Calculated properties

When a Ti–vacancy defect pair (Ti_Si–V_C) in 4H-SiC (on a hexagonal C lattice site and a quasi-cubic Si lattice site, total spin moment 1 μB in the -1 charge state and 0 μB in the -2 charge state) is calculated with HSE06 + one-dimensional multiphonon theory (remark: depends on where the coupling is taken; such values missed their lab check badly, and real capture can be far faster), the direct multiphonon electron capture cross-section at 300 K, charge state -1 is 9.7e-19 cm², the direct multiphonon electron capture cross-section at 150 K, charge state -1 is 2.3e-19 cm², the direct multiphonon electron capture cross-section at 450 K, charge state -1 is 2e-18 cm², the Cn (300 K, direct multiphonon capture, defect charge q = -1 before capture) is 1.9e-11 cm³/s and the Eσ for electron capture near 300 K, initial charge state q = -1 is 0.05 eV.
We ran HSE06 on r2SCAN geometries on F-43m SiGe containing 7.3×10²⁰ cm⁻³ of Tl_Ge defects (3.12% of Ge sites) (chemically ordered alloy, periodic neutral impurities, r2SCAN lattice of the undoped host, spin-orbit coupling neglected) (remark: not checked against measurements) and found that its EF depth below EV (undoped host in the RBA, same hole density p) is 0.291 eV and its Fermi-level DOS of the undoped crystal in the rigid-band approximation (RBA) at the same hole density p is 4e+21 per eV per cm³.
We ran r2SCAN+rVV10//rev-vdW-DF2 on loss of one F atom from adsorbed SiF2I to the surface, forming SiFI* and F*, on Si-terminated WSi2(112) in the tetragonal phase (remark: not checked against measurements) and found that its energy of reaction with all species adsorbed separately is -0.36 eV.
We ran LAK on r2SCAN geometries on a Zn atom (bonded to 5 O; to 4 O without the defect; 2.89 Å from the defect) at interstitial H (charge +1; as a hydroxyl; nearest metals Ga at 2.5 Å, Zn at 2.5 Å, Zn at 2.9 Å, In at 3.1 Å and In at 3.4 Å) in low-density a-InGaZnO4 (ρ = 5.24 g/cm³) (remark: such values missed their lab check; a learned potential made the glass) and found that its nuclear quadrupole coupling constant C_Q of ⁶⁷Zn is 18.1 MHz.
We ran DFT-r2SCAN on a Ga atom (bonded to 4 O; 2.37 Å from the defect) at an O vacancy holding two H (charge +2; as one H on metal and a hydroxyl; the missing O was bonded to 2 In and 1 Ga; nearest metals Ga at 1.9 Å, In at 2.1 Å, In at 2.2 Å, Ga at 3.2 Å and Ga at 3.2 Å) in In-Ga-Zn oxide (amorphous, 1:3:2 metal atomic ratio) (remark: not checked against measurements; a learned potential made the glass; without the cell's charged background, about 0.2 eV higher per unit of positive charge; with the core hole its sign may differ) and found that its initial-state ΔBE(Ga 1s) vs. the Ga mean in the defect-free film is 0.01 eV and its change in the atom's initial-state Ga 1s binding energy on introducing the defect is 0.53 eV.
We ran transition-state theory on r2SCAN+rVV10 on the reaction [C4H9S]* + Hf(NMe2)4 → NMe2* + [C4H9S]Hf(NMe2)3 (Hf(NMe2)4 = tetrakis(dimethylamido)hafnium) at a full inhibitor layer of butanethiol (bound by BuSH + OH* → C4H9S* + H2O; 3.1 per nm²) on amorphous Ta2O5 with 4.7 OH/nm² (cell footprint 1.27 nm², gas pressure set to 10 Pa) (remark: not checked against measurements; no saddle was found; one patch of a glass that a learned potential made; the products lie above the transition state; the slab has a lower form; with estimated vibrations) and found that its log10 of the reaction probability per impingement at T = 250 °C is -0.1.
We ran DFT-HSE06 on N on S's site beside N on S's site in the same plane in free-standing monolayer 2H-WS2 (remark: not checked against measurements) and found that its association energy (positive if bound) for neutral pair from neutral constituents is 0.22 eV.
When the I3 stacking fault, also called T2, on the (0001) plane in ZnO (P6_3mc) (image separation of 52 Å) is calculated with HSE06 on r2SCAN geometries, the calculated bandgap of the fault-free crystal is 2.544 eV.